DFT results

According to r2SCAN+rVV10 on rev-vdW-DF2 geometries, an ordered monolayer of the thiol C11H24OS (R-SH → RS* + ½ H2, R = 11-hydroxyundecyl) on clean Ag(111) (3.97 molecules per nm², 2 per cell) (remark: not checked against measurements; without the metal adatoms that real thiolates bind) has a grafting energy per molecule from the vapour onto the ungrafted surface (favourable when negative) of -1.84 eV.
At the optB88-vdW on rev-vdW-DF2 geometries level, an ordered monolayer of the carboxylic acid C11H5F17O2 (R-COOH → RCOO* + ½ H2, R = 1H,1H,2H,2H-perfluorodecyl) on clean Ni(111) (2.75 molecules per nm², 1 per cell) (remark: not checked against measurements) shows a grafting energy per molecule from the vapour onto the ungrafted surface (favourable when negative) of -1.91 eV.
According to BEEF-vdW on rev-vdW-DF2 geometries, an ordered monolayer of the phosphonic acid C12H11O3P (R-PO(OH)2 → RPO3H* + ½ H2, R = biphenyl-4-yl) on clean Rh(111) (4.02 molecules per nm², 2 per cell) (remark: not checked against measurements) has a grafting energy per molecule from the vapour onto the ungrafted surface (favourable when negative) of -1.60 eV and a WF of the uncoated surface of 5.36 eV.
According to r2SCAN+rVV10 on rev-vdW-DF2 geometries, an ordered monolayer of the thiol C6HF5S (R-SH → RS* + H*, R = pentafluorophenyl, H* on a surface anion) on bare wurtzite ZnO(10-10) (3.98 molecules per nm², 2 per cell) (remark: not checked against measurements) has a grafting energy per molecule from the vapour onto the ungrafted surface (favourable when negative) of -2.41 eV.
According to optB88-vdW on rev-vdW-DF2 geometries, an ordered monolayer of the thiol C6H5F9S (R-SH → RS* + H*, R = 1H,1H,2H,2H-perfluorohexyl, H* on a surface anion) on bare (-111) surface of the monoclinic polymorph of ZrO₂ (3.38 molecules per nm², 3 per cell) (remark: not checked against measurements; protons moved, so the layer isn't quite the equation's product) has a grafting energy per molecule from the vapour onto the ungrafted surface (favourable when negative) of -1.97 eV.
At the optB88-vdW on rev-vdW-DF2 geometries level, an ordered monolayer of the silanetriol C11H27NO3Si (O-H* + R-Si(OH)3 → O-Si(OH)2R* + H2O, R = 11-aminoundecyl) on (0001) plane of low quartz (α-SiO₂) with a silanol number of 9.7 OH/nm² (all geminal) (3.25 molecules per nm², 2 per cell) (remark: not checked against measurements; the silanes aren't cross-linked) shows a grafting energy per molecule from the vapour onto the ungrafted surface (favourable when negative) of -1.88 eV.
According to rev-vdW-DF2, an ordered monolayer of the thiol C6H5F9S (R-SH → RS* + H*, R = 1H,1H,2H,2H-perfluorohexyl, H* on a surface anion) on pristine anatase TiO₂(101) (2.58 molecules per nm², 1 per cell) (remark: not checked against measurements; protons moved, so the layer isn't quite the equation's product) has a grafting energy per molecule from the vapour onto the ungrafted surface (favourable when negative) of -1.25 eV and an area-normalised energy of reaction between the uncoated substrate and the vapour (negative when exothermic) of -3.2 eV/nm².
According to optB88-vdW on rev-vdW-DF2 geometries, an ordered monolayer of the alcohol C8H18O (R-OH → RO* + H*, R = octyl, H* on a surface anion) on clean rutile SnO₂(110) (2.33 molecules per nm², 1 per cell) (remark: not checked against measurements; sensitive to the slab's thickness) has a grafting energy per molecule from the vapour onto the ungrafted surface (favourable when negative) of -2.71 eV.
At the BEEF-vdW on rev-vdW-DF2 geometries level, an ordered monolayer of the sulfonic acid C6H6O3S (R-SO3H → RSO3* + ½ H2, R = phenyl) on bare TiN(100) (3.2 molecules per nm², 2 per cell) (remark: not checked against measurements) shows a grafting energy per molecule from the vapour onto the ungrafted surface (favourable when negative) of -2.69 eV and a WF of the uncoated surface of 3.14 eV.
At the optB88-vdW on rev-vdW-DF2 geometries level, an ordered monolayer of the thiol C12H26S (R-SH → RS* + H*, R = dodecyl, H* on a surface anion) on bare β-Ga2O3(010) (4.37 molecules per nm², 3 per cell) (remark: not checked against measurements; the uncoated surface has a lower, rebuilt form; includes a rearrangement of the surface) shows a grafting energy per molecule from the vapour onto the ungrafted surface (favourable when negative) of -3.35 eV.
According to rev-vdW-DF2, an ordered monolayer of the amine C10H6F17N (R-NH2 → RNH2*, R = 1H,1H,2H,2H-perfluorodecyl) on clean Ir(111) (2.62 molecules per nm², 1 per cell) (remark: not checked against measurements; a thicker slab probably binds a little more strongly) has a grafting energy per molecule from the vapour onto the ungrafted surface (favourable when negative) of -2.02 eV and an area-normalised energy of reaction between the uncoated substrate and the vapour (negative when exothermic) of -5.3 eV/nm².
According to BEEF-vdW on rev-vdW-DF2 geometries, an ordered monolayer of the alcohol C12H26O (R-OH → RO* + ½ H2, R = dodecyl) on bare RuAl(110) (5.32 molecules per nm², 2 per cell) (remark: not checked against measurements; r2SCAN+rVV10's magnetism here may be an artefact) has a grafting energy per molecule from the vapour onto the ungrafted surface (favourable when negative) of -1.33 eV and a WF of the uncoated surface of 4.91 eV.
According to rev-vdW-DF2, an ordered monolayer of the phosphonic acid C4H11O3P (R-PO(OH)2 → RPO3* + H2, R = butyl) on clean Ta(110) (5.21 molecules per nm², 2 per cell) (remark: not checked against measurements) has a grafting energy per molecule from the vapour onto the ungrafted surface (favourable when negative) of -3.76 eV, an area-normalised energy of reaction between the uncoated substrate and the vapour (negative when exothermic) of -19.6 eV/nm² and a WF of the uncoated surface of 5.02 eV.
At the BEEF-vdW on rev-vdW-DF2 geometries level, an ordered monolayer of the alcohol C10H5F17O (R-OH → RO* + H*, R = 1H,1H,2H,2H-perfluorodecyl, H* on a surface anion) on clean (10-10) facet of GaN (2.03 molecules per nm², 1 per cell) (remark: not checked against measurements) shows a grafting energy per molecule from the vapour onto the ungrafted surface (favourable when negative) of -3.01 eV.
At the r2SCAN+rVV10 on rev-vdW-DF2 geometries level, an ordered monolayer of the amine C10H6F17N (R-NH2 → RNH2*, R = 1H,1H,2H,2H-perfluorodecyl) on bare tetragonal SrTiO3(001), TiO2-ended (2.2 molecules per nm², 2 per cell) (remark: not checked against measurements) shows a grafting energy per molecule from the vapour onto the ungrafted surface (favourable when negative) of -2.25 eV.
At the BEEF-vdW on rev-vdW-DF2 geometries level, an ordered monolayer of the amine C8H19N (R-NH2 → RNH2*, R = octyl) on clean rutile GeO₂(110) (3.74 molecules per nm², 2 per cell) (remark: not checked against measurements; sensitive to the slab's thickness) shows a grafting energy per molecule from the vapour onto the ungrafted surface (favourable when negative) of -1.57 eV.
At the optB88-vdW on rev-vdW-DF2 geometries level, an ordered monolayer of the aminosilane C15H33NSi (O-H* + R-SiMe2(NMe2) → O-SiMe2R* + HNMe2, R = undec-10-enyl) on hydroxyl-terminated α-Al₂O₃(0001) (bridging OH, 15.3 nm⁻²) (2.04 molecules per nm², 2 per cell) (remark: not checked against measurements) shows a grafting energy per molecule from the vapour onto the ungrafted surface (favourable when negative) of -1.43 eV.
According to optB88-vdW on rev-vdW-DF2 geometries, an ordered monolayer of the alkyne C14H26 (R-C≡CH → RCC* + ½ H2, R = dodecyl) on clean Pt(111) (3.75 molecules per nm², 1 per cell) (remark: not checked against measurements) has a grafting energy per molecule from the vapour onto the ungrafted surface (favourable when negative) of -2.44 eV.
According to rev-vdW-DF2, an ordered monolayer of the carboxylic acid C7HF5O2 (R-COOH → RCOO* + ½ H2, R = pentafluorophenyl) on bare W(110) (4.04 molecules per nm², 2 per cell) (remark: not checked against measurements) has a grafting energy per molecule from the vapour onto the ungrafted surface (favourable when negative) of -2.65 eV, an area-normalised energy of reaction between the uncoated substrate and the vapour (negative when exothermic) of -10.7 eV/nm² and a WF of the uncoated surface of 5.07 eV.
At the r2SCAN+rVV10 on rev-vdW-DF2 geometries level, an ordered monolayer of the carboxylic acid C12H24O3 (R-COOH → RCOO* + H*, R = 11-hydroxyundecyl, H* on a surface anion) on bare monoclinic HfO2(001) (2.53 molecules per nm², 2 per cell) (remark: not checked against measurements; the surface may rebuild to a lower form; includes a rearrangement of the surface) shows a grafting energy per molecule from the vapour onto the ungrafted surface (favourable when negative) of -3.77 eV.
According to rev-vdW-DF2, an ordered monolayer of the thiol C18H38S (R-SH → RS* + ½ H2, R = octadecyl) on clean Ru(0001) (5.29 molecules per nm², 1 per cell) (remark: not checked against measurements) has a grafting energy per molecule from the vapour onto the ungrafted surface (favourable when negative) of -3.55 eV, an area-normalised energy of reaction between the uncoated substrate and the vapour (negative when exothermic) of -18.8 eV/nm² and a WF of the uncoated surface of 5.35 eV.